Calculated properties

the gas-phase ligand exchange MoO2(C2H5)Cl + Zn(C2H5)2 → MoO2(C2H5)2 + Zn(C2H5)Cl; CCSD(T)//ωB97X-D3(BJ) (remark: not checked against measurements); enthalpy of reaction at 298 K: -21.2 kJ/mol
vapor-phase exchange reaction of VCl₄ with SiH₃N(CH₃)₂ yielding V(N(CH₃)₂)Cl₃ and SiH₃Cl; PBE0-D3(BJ)//ωB97X-D3(BJ) (remark: not checked against measurements); enthalpy of reaction at 298 K: -58.2 kJ/mol
gas-phase protolysis Cu(P(CH3)3)(acac) + N2H4 → Cu(P(CH3)3)(NH2NH) + Hacac, Hacac: acetylacetone (enol), acac: acetylacetonate; PBE0-D3(BJ)//ωB97X-D3(BJ) (remark: the same calculation in ωB97M-V missed its lab check on transition metals' reaction enthalpies); enthalpy of reaction at 298 K: 112.1 kJ/mol
gas-phase ligand-exchange reaction Pt(acac)2 + SiCl₄ → Pt(acac)Cl + SiCl₃OC(CH₃)(CHC(CH₃)(O)), acac: acetylacetonate; ωB97M-V//ωB97X-D3(BJ) (remark: not checked against measurements); enthalpy of reaction at 298 K: 124.1 kJ/mol; reaction Gibbs free energy (T = 100 °C, p = 1 bar): 99.9 kJ/mol; reaction Gibbs free energy (T = 200 °C, p = 1 bar): 93.7 kJ/mol; reaction Gibbs free energy (T = 300 °C, p = 1 bar): 87.6 kJ/mol; reaction Gibbs free energy (T = 400 °C, p = 1 bar): 81.4 kJ/mol
the gas-phase silylation TaH3Cp2 + SiH4 → TaH2(SiH3)Cp2 + H2; ωB97M-V//ωB97X-D3(BJ) (remark: not checked against measurements); enthalpy of reaction at 298 K: -25.7 kJ/mol; reaction Gibbs free energy (T = 100 °C, p = 1 bar): -17.3 kJ/mol; reaction Gibbs free energy (T = 200 °C, p = 1 bar): -15.1 kJ/mol; reaction Gibbs free energy (T = 300 °C, p = 1 bar): -13.0 kJ/mol; reaction Gibbs free energy (T = 400 °C, p = 1 bar): -11.1 kJ/mol
the gas-phase abstraction Cu(hfac)(vtms) + H → Cu(Si(CH2)(CH3)2(CHCH2))(hfac) + H2, hfac: hexafluoroacetylacetonate, vtms: vinyltrimethylsilane, SiC5H12; ωB97M-V//ωB97X-D3(BJ) (remark: this method missed its lab check on transition metals' reaction enthalpies); enthalpy of reaction at 298 K: -7.1 kJ/mol; reaction Gibbs free energy (T = 100 °C, p = 1 bar): -15.6 kJ/mol; reaction Gibbs free energy (T = 200 °C, p = 1 bar): -18.1 kJ/mol; reaction Gibbs free energy (T = 300 °C, p = 1 bar): -20.6 kJ/mol; reaction Gibbs free energy (T = 400 °C, p = 1 bar): -23.1 kJ/mol
gas-phase reaction of IrH(CO)₃ with HI giving the oxidative-addition product IrH₂I(CO)₃; PW6B95-D3(BJ)//ωB97X-D3(BJ) (remark: the same calculation in ωB97M-V missed its lab check on transition metals' reaction enthalpies; the path may end in a higher isomer of the product); enthalpy of reaction at 298 K: -122.9 kJ/mol
the gas-phase silylation GeH4 + SiH2Cl2 → GeH3SiHCl2 + H2; r2SCAN-D4//ωB97X-D3(BJ) (remark: not checked against measurements); enthalpy of reaction at 298 K: -5.1 kJ/mol
the gas-phase protolysis RuCl4 + N2H4 → Ru(NH2NH)Cl3 + HCl; PBE0-D3(BJ)//ωB97X-D3(BJ) (remark: the same calculation in ωB97M-V missed its lab check on transition metals' reaction enthalpies; a ground state's spin is unsure); enthalpy of reaction at 298 K: -68.8 kJ/mol
metathesis reaction MoO₂I₂ + BCl₃ → MoO₂ClI + BCl₂I in the gas phase; ωB97M-V//ωB97X-D3(BJ) (remark: not checked against measurements); enthalpy of reaction at 298 K: 28.4 kJ/mol; reaction Gibbs free energy (T = 100 °C, p = 1 bar): 21.5 kJ/mol; reaction Gibbs free energy (T = 200 °C, p = 1 bar): 19.5 kJ/mol; reaction Gibbs free energy (T = 300 °C, p = 1 bar): 17.5 kJ/mol; reaction Gibbs free energy (T = 400 °C, p = 1 bar): 15.4 kJ/mol
homogeneous gas-phase step Co(2,4-pentanedionate)2 + NH$_{2}$ ⟶ Co(CH$_{3}$C(O)CHC(CH$_{2}$)O)(2,4-pentanedionate) + NH$_{3}$, acac: acetylacetonate; PW6B95-D3(BJ)//ωB97X-D3(BJ) (remark: the same calculation in ωB97M-V missed its lab check on transition metals' reaction enthalpies); enthalpy of reaction at 298 K: -58.6 kJ/mol
gas-phase reaction In(CH₃)(OH)₂ + H₂O → In(OH)₃ + CH₄; r2SCAN-D4//ωB97X-D3(BJ); enthalpy of reaction at 298 K: -35.5 kJ/mol
the gas-phase ligand exchange WH(O)Cl3 + SiH4 → WH2(O)Cl2 + SiH3Cl; ωB97M-V//ωB97X-D3(BJ) (remark: not checked against measurements); enthalpy of reaction at 298 K: -22.7 kJ/mol; reaction Gibbs free energy (T = 100 °C, p = 1 bar): -29.5 kJ/mol; reaction Gibbs free energy (T = 200 °C, p = 1 bar): -31.4 kJ/mol; reaction Gibbs free energy (T = 300 °C, p = 1 bar): -33.2 kJ/mol; reaction Gibbs free energy (T = 400 °C, p = 1 bar): -35.0 kJ/mol
CpMo(CO)2(allyl) + SiH(CH₃)₃ → CpMo(CO)2H + Si(CH₂CHCH₂)(CH₃)₃ exchange in the gas phase; PW6B95-D3(BJ)//ωB97X-D3(BJ) (remark: not checked against measurements); enthalpy of reaction at 298 K: 143.3 kJ/mol
the gas-phase ligand exchange RhCl3 + GeH4 → RhHCl2 + GeH3Cl; PBE0-D3(BJ)//ωB97X-D3(BJ) (remark: not checked against measurements; a ground state's spin is unsure); enthalpy of reaction at 298 K: -91.6 kJ/mol
protonolysis channel of the gas-phase PtF₆ + (CH₃)₃CNH₂ reaction leading to Pt((CH₃)₃CNH)F₅ + HF; ωB97M-V//ωB97X-D3(BJ) (remark: this method missed its lab check on transition metals' reaction enthalpies; a species has a lower, rearranged form; strong spin-orbit coupling is left out; a species is a high-lying triplet, not what would really form); enthalpy of reaction at 298 K: -269.2 kJ/mol; reaction Gibbs free energy (T = 100 °C, p = 1 bar): -267.9 kJ/mol; reaction Gibbs free energy (T = 200 °C, p = 1 bar): -267.0 kJ/mol; reaction Gibbs free energy (T = 300 °C, p = 1 bar): -266.3 kJ/mol; reaction Gibbs free energy (T = 400 °C, p = 1 bar): -265.7 kJ/mol